DFT results

| compound | space group | system | method | ionization potential [eV] |
|---|---|---|---|---|
| CoB₂S₄O₁₆(10-1) surface | P2₁/c | terminated by O (out of 3 O), with O, S, a half layer of O, O, S, BO, 2 O (out of 3 O) and Co beneath, from the bulk band edges | r2SCAN+U | 9.6 |
| C₁₈H₁₂F₄MnN₂O₆(1-10) surface | P-1 | terminated by H (out of CH), with N, C (out of CF), H, C, C, H, C (out of CO₂), C, a half layer of H and 2 H beneath, from the bulk band edges | r2SCAN+rVV10 | 5.1 |
| Zn₃TeS₂(33-1) surface | Cc | Zn-terminated, with Zn₂TeS₂ beneath, from the bulk band edges | r2SCAN | 5.8 |
| K2NiF4-type Ca₂SiO₄(101) surface | - | terminated by a half layer of Ca, with O beneath, from the bulk band edges | HSE06 | 4.1 |
| vacancy-ordered double perovskite Cs2TeBr6 | Fm-3m | (331) surface, ending in 2 Br (out of CsBr3) over CsBr (out of CsBr3) and Te, from the bulk band edges | HSE06 | 6.6 |
| CuLa₂CsSe₄(001) surface | Cmcm | terminated by a half layer of CsCuSe, with Se beneath, from the bulk band edges | HSE06 | 5.0 |
| Ga₂Mg₂S₅(0001) surface | P-3m1 | S-terminated, with Ga beneath, from the bulk band edges | r2SCAN+rVV10 | 5.8 |
| KAs₄O₆N₃(10-10) surface | P6/mmm | terminated by a half layer of O, with 2 As beneath, from the bulk band edges | r2SCAN | 5.1 |
| WVO₄(100) surface | I4₁md | O-terminated, with VWO₂ beneath, from the bulk band edges | HSE06 | 5.3 |
| SnSbBS4 | P21 | (001) surface, ending in SbS over BS, from the bulk band edges | r2SCAN+rVV10 | 5.5 |
| Ca2Ru2O7 | Ima2 | (101) surface, ending in half a plane of O over O and 2 O, from the bulk band edges | r2SCAN | 5.6 |
| Al2(B3O7)(OH) | Pnma | (100) surface, ending in H (out of O3H) over O, 2 Al, 2 O, 3 O (out of O3H) and 2 O, from the bulk band edges | HSE06 | 8.2 |
| Fe₂MgO₄(001) surface | Cmcm | O-terminated, with Fe beneath, from the bulk band edges | r2SCAN+U | 6.8 |
| Ga₄Ca₃O₉(110) surface | Cmm2 | terminated by a half layer of O, with Ga beneath, from the bulk band edges | r2SCAN | 6.8 |
| Ga7BN8 | Cm | (021) surface, ending in Ga3BN4 over Ga4N3, from the bulk band edges | r2SCAN | 6.1 |
| ScNbIr2Sb2 | Pmn21 | (001) surface, ending in half a plane of Ir over ScSb, from the bulk band edges | r2SCAN | 4.1 |